DFT results

Calculations on an O vacancy near the interface of SiO2 on Si(001) (3.1 Å into the amorphous SiO2 from interface 2, at a site bonded to 2 Si) with TASK (remark: one site in one model; shallow levels aren't counted) yield a charge state stable for all Fermi levels in the Si band gap of 0.00 e. With HISS, we obtain for a Si dangling bond (backed by three Si) with added OH near the interface of HfSiO4 on Si(001) (0.7 Å into the Si from interface 1, the upper (001) face of Si against HfSiO4) (remark: one site in one model; shallow levels aren't counted; a lower structure may be missing; its depth differs with its charge) a charge state stable for all Fermi levels in the Si band gap of 0.00 e.